Computed values

At the PBE0-D3(BJ)//ωB97X-D3(BJ) level, the gas-phase ligand exchange Cu(P(CH3)3)(acac) + AlCl3 → Cu(P(CH3)3)Cl + Al(acac)Cl2 (acac: acetylacetonate) (remark: not checked against measurements; a lower saddle may exist) shows an activation enthalpy at 298 K relative to the separated reactants on the singlet surface of -167.6 kJ mol⁻¹.